Task: estimate the r2SCAN+rVV10 with HSE06 band edges result for a Ni3P(110) (I-4)/LaOBr(001) (P4/nmm) stack (remark: this method failed a lab check: a barrier's change between two metals on one substrate).
Answer: electron barrier 1.62 eV and hole barrier 3.41 eV

Task: estimate the r2SCAN+rVV10 with HSE06 band edges result for Fm-3m KF(100) on P4/mbm RbAlF4(111), fit 2.
Answer: valence offset (film less substrate) 2.01 eV and conduction offset (film less substrate) 0.753 eV

Task: estimate the r2SCAN+rVV10 result for a Pt2Si(112) (I4/mmm)/ZnO(11-20) (P63mc) stack.
Answer: shortest distance across 1.69 Å and interface dipole 0.397 eV

Task: estimate the r2SCAN+rVV10 result for a FeCo(110) (Pm-3m)/CuAlO2(01-12) (R-3m) stack.
Answer: shortest distance across 2.08 Å and interface dipole 1.06 eV

Task: estimate the r2SCAN+rVV10 result for a Pt(111) (Fm-3m)/GaS(0001) (P63/mmc) stack (remark: this method failed a lab check: work of separation).
Answer: work of separation 0.757 J/m²

Task: estimate the r2SCAN+rVV10 result for a CeO2(111) (Fm-3m)/BN(0001) (P63/mmc) stack.
Answer: work of separation 0.365 J/m², shortest distance across 1.56 Å and interface dipole -0.674 eV

Task: estimate the r2SCAN+rVV10 with HSE06 band edges result for a GdVO4(110) (I41/amd)/BaAu2O4(100) (I41/a) stack (remark: 4f levels left out).
Answer: valence offset (film less substrate) -1.91 eV and conduction offset (film less substrate) -0.457 eV

Q: What does r2SCAN give for Zr5Si3O (P63/mcm)?
A: The formation energy is -1.4 eV/atom.

Q: What does r2SCAN+rVV10 give for a LaGaO3(001) (Pnma)/CuAlS2(110) (I-42d) stack?
A: The work of separation is 1.45 J/m², the shortest distance across is 1.85 Å and the interface dipole is -0.954 eV.

Q: What does a dielectric-dependent hybrid with spin–orbit coupling give for the interface of NaSbO3 with Sr0.5Pb0.5Hf0.5Ti0.5O3, (001) orientation, at the in-plane lattice constant of SrTiO3?
A: The hole barrier from the first layer into the second is -1.89 eV, the calculated first layer's gap is 3.31 eV and the calculated second layer's gap is 3.35 eV.

Task: estimate the r2SCAN+rVV10 with HSE06 band edges result for F-43m GaP(100) on Cmcm InPO4(011).
Answer: valence offset (film less substrate) 2.66 eV and conduction offset (film less substrate) 0.345 eV

Task: estimate the r2SCAN+rVV10 result for an AlAs(110) (F-43m)/Gd2Ti2O7(110) (Fd-3m) stack.
Answer: work of separation 0.553 J/m², shortest distance across 1.76 Å and interface dipole 0.796 eV

Task: estimate the r2SCAN+rVV10 result for a LaRu2(110) (Fd-3m)/AlN(11-20) (P63mc) stack (remark: this method failed a lab check: work of separation).
Answer: work of separation 2.38 J/m²

Task: estimate the r2SCAN+rVV10 result for a LaCd(100) (Pm-3m)/CaO(100) (Fm-3m) stack.
Answer: shortest distance across 2.33 Å and interface dipole 1.60 eV

Q: What does r2SCAN+rVV10 give for Fm-3m KCl(100) on P21/c Ba2TiO4(001), fit 2?
A: The work of separation is 0.447 J/m², the shortest distance across is 2.54 Å and the interface dipole is 1.28 eV.

Task: estimate the r2SCAN+rVV10 result for an Os(0001) (P63/mmc)/Ge(111) (Fd-3m) stack, fit 3.
Answer: shortest distance across 2.47 Å and interface dipole 0.311 eV